r2SCAN meta-GGA run on a Si dangling bond (backed by three Si) with added O near the interface of HfO2 on Si(001), 0.7 Å into the Si from interface 2, the lower (001) face of Si against HfO2 (remark: one site in one model; the site was built around H, so may be tight; a lower structure may be missing; the passivant also bonds to other atoms; not checked against measurements) finished: binding energy (positive if bound) relative to a free O atom (charge -1 before and after) = 7.62 eV, binding energy (positive if bound) relative to a free O atom (Fermi level at the VBM of Si) = 7.62 eV, binding energy (positive if bound) relative to a free O atom (Fermi level at mid-gap of Si) = 7.62 eV, binding energy (positive if bound) relative to a free O atom (Fermi level at the CBM of Si) = 7.62 eV
r2SCAN meta-GGA run on hexagonal Ti3SiC2 [P63/mmc], interstitial Ta (Ta_i) diffusion finished: Bader charge of Ta (at the transition state) = -0.11 e, magnetic moment of Ta (at the transition state) = 0 μB, relaxation volume (at the transition state) = 17.2 Å³, shortest Ta-Si distance (at the transition state) = 2.59 Å, shortest Ta-Ti distance (at the transition state) = 2.59 Å
RPBE//r²SCAN+rVV10 run on β-Si3N4(0001) with 6.0 Cl and 6.0 NH per nm², etch step (*N)2SiCl2 + HCl(g) → (*N)SiCl3 + *NH (HCl breaking the Si-N back bond; once the site has reacted with 1 HCl; the site also has a dative bond to *NH2), 1.50 nm² cell (remark: not checked against measurements) finished: adsorption energy before reaction (negative if bound) = 0.04 eV
PBE0-D3(BJ)//ωB97X-D3(BJ) run on the gas-phase oxidative addition Pt(CH3)2(CO)2 + CH3OH → PtH(CH3O)(CH3)2(CO)2 (remark: the same calculation in ωB97M-V missed its lab check on transition metals' reaction enthalpies; the path may end in a higher isomer of the product) finished: reaction enthalpy at 298 K = 132.2 kJ/mol
PBEsol on HSE06 geometries run on monoclinic HfO2 [P21/c], Ti on Hf's site next to interstitial Li, charge -1, spin 1, about C1 symmetry, nucleus: O with 2 Hf at 2.00 to 2.08 Å, 1 Li at 2.07 Å and 1 Ti at 2.19 Å, 2.19 Å from the atom with the most spin finished: isotropic ¹⁷O hyperfine coupling a = 2.69 MHz, axial ¹⁷O hyperfine coupling b (A∥ = a + 2b) = -0.78 MHz, quadrupole coupling eQVzz/h of ¹⁷O = -0.95 MHz, net spin on the atom (in its Voronoi cell) = 0.033 electrons
LAK on r²SCAN geometries run on amorphous In-Ga-Zn oxide (In:Ga:Zn = 1:1:4), Zn atom (bonded to 4 O at 1.94 to 2.12 Å), defect-free, quenched sample 5 (remark: such values missed their lab check; a learned potential made the glass; the sign means little, as η is near 1) finished: quadrupole coupling C_Q of ⁶⁷Zn = -12.4 MHz
HISS run on C on As's site with added H near the interface of Al2O3 on As-terminated In0.5Ga0.5As(001), 3.8 Å into the In0.5Ga0.5As from interface 1, the upper As-terminated (001) face of In0.5Ga0.5As against Al2O3 (remark: one site in one model; one charge is only metastable; the same calculation in HSE06 missed its lab check) finished: transition level above valence band of In0.5Ga0.5As (0/-1) = 1.37 eV, transition level above valence band of In0.5Ga0.5As (0/-2) = 1.25 eV, transition level above valence band of In0.5Ga0.5As (-1/-2) = 1.14 eV
r2SCAN meta-GGA run on Si replacing Hf near the interface of an amorphous HfO2 layer on amorphous InGaZn4O7, d = 1.2 Å from interface 1 into a-HfO2, local coordination 5 × O (remark: one site in one model; shallow levels aren't counted; includes a wider rearrangement of the stack) finished: stable charge across the gap of amorphous InGaZn4O7 = 0.00 e
HSE06 hybrid DFT run on Ga vacancy near the HfO2/GaN(0001) interface, in GaN, 0.9 Å from interface 1 (GaN (0001), Ga face, against HfO2), 3 N + 1 O neighbours (remark: one site in one model; the defect moves or rebonds away from this site; this method missed its lab check) finished: isotropic N-14 hyperfine coupling of the atom with the most spin (charge state +4) = 32.8 MHz
r2SCAN meta-GGA run on wurtzite BeO [P63mc], B on Be's site next to B on Be's site, charge 0, C1 symmetry, local vibrational mode: the highest of 2, mainly a stretch of O-B (remark: its lab check passed, but had no case like this) finished: harmonic wavenumber = 1211 cm-1, harmonic wavenumber (¹⁰B in place of ¹¹B at both of the defect's B) = 1248 cm-1, harmonic wavenumber (¹⁸O in place of ¹⁶O at an O 1.40 Å from the defect's B) = 1192 cm-1
rev-vdW-DF2 run on ZrSe2/Al2Se3 heterobilayer with polar α-In2Se3-type Al2Se3, 1×1/1×1 stacking, polar layer strained to match, polarization pointing toward ZrSe2 on its tetrahedral side (remark: not checked against measurements; rough, as the gap is nearly or fully closed; sensitive to the choice of valence shells) finished: interlayer binding energy = 19.09 meV/Å², interlayer spacing between the facing atomic planes = 3.080 Å
r2SCAN meta-GGA run on diffusion of the pair of substitutional Nb and a vacancy on Al sites along the Σ5 (210)[001] symmetric tilt grain boundary in L12 Al3Sc (remark: not checked against measurements) finished: segregation energy from the same defect in bulk Al3Sc (negative if bound) = -1.31 eV
DFT (PBEsol) run on Ru at the Mo(110)/N-terminated wurtzite AlN(000-1) coincidence interface, interfacial solute density of one atom per 0.84 nm², 6:5 surface cells in coincidence at 19.5°, AlN side strained by 1.4% and -0.6% (remark: the same calculation in r2SCAN missed its lab check; an idealized interface, with no sites tried inside the AlN; includes a transfer of charge that parted faces wouldn't have) finished: Rice-Wang change in the work of separation per solute atom (negative if embrittling) (solute on the AlN fracture surface) = -0.15 eV
LAK on r²SCAN geometries run on ZnS in the cubic F-43m structure with 3.12% of the Zn atoms replaced by In (8.0×10²⁰ cm⁻³), periodic dopants in charge state q = 0, undoped lattice parameters from r2SCAN, w/o SOC (remark: not checked against measurements; one dopant per cell can't show mixed charge states) finished: number of free carriers per dopant in the host's bands = 0.00
r2SCAN meta-GGA run on Mg impurity at the (11-23) symmetric tilt boundary with [1-100] tilt axis in hexagonal close-packed Ru, substitutional at the most open Ru site, one solute per 0.83 nm² (remark: this method missed its lab check) finished: segregation energy from a substitutional site in bulk Ru (negative if bound) = -1.29 eV
r²SCAN on HSE06 geometries run on bixbyite In2O3 [Ia-3], Cr on In's site, charge +2, spin 1/2, on the In site with 6 O at a mean 2.19 Å, about C2 symmetry, nucleus: In with 6 O at 2.16 to 2.33 Å, 3.73 Å from the atom with the most spin, mean of 2 alike finished: quadrupole coupling eQVzz/h of ¹¹⁵In = 171 MHz, net spin on the atom (in its Voronoi cell) = 0.001 electrons
HSE06 hybrid DFT run on wurtzite GaN [P63mc], Mg on Ga's site next to interstitial Li, in its lowest form at each charge (remark: not checked against measurements) finished: change in formation energy at a hydrostatic volume change of -1.5% (charge 0) = 125 meV, change in formation energy at a hydrostatic volume change of +1.5% (charge 0) = -124 meV, change in formation energy at -2% biaxial strain in the (001) plane (charge 0) = 299 meV, change in formation energy at +2% biaxial strain in the (001) plane (charge 0) = -302 meV, change in formation energy at -1% strain under uniaxial stress along [100] in the most favourable orientation (charge 0) = 41 meV, change in formation energy at +1% strain under uniaxial stress along [100] in the most favourable orientation (charge 0) = -57 meV
r2SCAN meta-GGA run on amorphous oxide with a metal composition of In:Ga:Zn = 4:1:1, O atom (bonded to 3 In and 1 Zn; 2.61 Å from the defect) at an O vacancy holding one H (charge +1; as H on metal; the missing O was bonded to 3 In; nearest metals In at 2.1 Å, In at 2.3 Å, In at 2.5 Å, In at 3.1 Å and In at 3.2 Å) (remark: such values missed their lab check; a learned potential made the glass) finished: quadrupole coupling C_Q of ¹⁷O = 1.84 MHz, field-gradient asymmetry η = 0.79
HSE06 hybrid DFT run on O vacancy near the interface of orthorhombic HfO2(100) on amorphous SiO2, depth 0.3 Å into o-HfO2 measured from interface 2, 2 Hf + 1 Si coordination (remark: one site in one model) finished: net spin moment (charge state 0) = 0.00 μB, shortest distance across the vacancy, Si-Hf (charge state 0) = 2.97 Å
r2SCAN meta-GGA run on diamond-cubic Ge, substitutional C atom paired with a substitutional N atom, total magnetic moment 1 μB for q = 0 and 0 μB for q = -1 (remark: such barriers missed their lab check, and real ones can be far lower) finished: classical capture barrier from the configuration-coordinate curves (electron capture at charge 0) = 0.11 eV, Marcus capture barrier (electron capture at charge 0) = 0.08 eV, Marcus capture barrier (hole capture at charge -1) = 0.03 eV
HSE06 at r²SCAN's lattice run on zinc-blende GaP, Mg replacing Ga paired with O replacing P, Cs-symmetric defect, net charge -1 finished: mean distance from O to 2 Ga neighbours (for the defect's O, 64-site cell, one k-point) = 1.937 Å, bond length Mg-O (at the defect, 64-site cell, one k-point) = 2.007 Å
PBEsol on r²SCAN+rVV10 geometries run on unsupported 6-cation-layer (001) slab cleaved from ferroelectric o-ZrO2 (Pca21), polar axis along c, under -1.5% biaxial strain, clean surfaces labeled by the as-cut polarization (remark: not checked against measurements; the film left that phase as it relaxed, and what it became depends on the search) finished: excess energy per surface area (mean of both faces, relative to the equally strained crystal) = 1.333 J/m²
r²SCAN+rVV10 run on Bi_n cluster (n = 4) adsorbed on a 1T-phase PtSe2 monolayer, most stable of the structures adsorbed flat finished: shortest Bi-Bi distance within the cluster = 2.94 Å, shortest distance to a surface Se atom = 3.08 Å, net Bader charge on the cluster = 0.50 e, net Hirshfeld spin moment on the cluster = 0.0 μB, adhesion energy against the free cluster frozen in this shape (positive if bound) = 1.15 eV
RPBE//r²SCAN+rVV10 run on silicon (001)-2x1 passivated with chlorine except at the sites involved, reaction SnCl2(g) → SnCl2* (addition to dangling bonds; the Sn atom bridges the two sites) at the two atoms of one dimer (bare Ge and bare Ge), slab area 2.36 nm² per cell (remark: not checked against measurements; one of the step's bonds has already formed) finished: adsorption energy before reaction (negative if bound) = -0.01 eV